DFT results

Calculations on ZrHfPb₂O₆ (#225) with DFT-PBEsol yield a mean atomic volume of 14 Å3/atom.
Calculations on Cu₃Co (#166) (-1.5% equibiaxial strain in (112̄0)) with MEAM (force field) yield a mean atomic volume of 12 Å3/atom.
With PET-OMAD-S (machine-learned potential), we obtain for ZnSiBi₂ (#122) a mean atomic volume of 30 Å3/atom.
With SevenNet-l3i5 (machine-learned potential), we obtain for Sn₂GeSi₃N₈ (#6) a mean atomic volume of 13 Å3/atom.
Calculations on ordered Sc₀.₇₅Ga₀.₂₅N (#47) with DFT-PBEsol yield a mean atomic volume of 11 Å3/atom.
With DFT-PBE, we obtain for Ru₉MoNb₂ (#123) (-1.5% equibiaxial strain in (110)) a mean atomic volume of 14 Å3/atom.
Calculations on KRbO₈Br₂ (#160) with PBE+D3(BJ) yield a mean atomic volume of 21 Å3/atom.
Calculations on CuPt-ordered Ga2AsSb (R3m) with PET-MAD-S 1.6 (machine-learned potential) yield a mean atomic volume of 26 Å3/atom.